Computed values

Task: estimate the HSE result for v(Pd)[0] in Cu9Pd2Pt (P4/mmm) (48-atom cell, from the pure elements) (remark: doubtful: it includes the strain energy of another functional's geometry).
Answer: ΔE_f 1.84 eV

Q: What does GGA-PBEsol give for Y(In)[0] in AuInY (P31m) (27-atom cell, from the pure elements)?
A: The ΔE_f is 0.59 eV.